Computed values

We ran HISS on a near-interface Si dangling-bond defect backed by one N and two C at nitrided SiO$_2$ on 4H-SiC(11$\bar{2}$0) (0.7 Å into the 4H-SiC from interface 2) (remark: one site in one model; the same calculation in HSE06 failed its lab check) and found that its transition level above valence band of 4H-SiC (+1/0) is 1.66 eV and its transition level above valence band of 4H-SiC (0/-1) is 3.23 eV.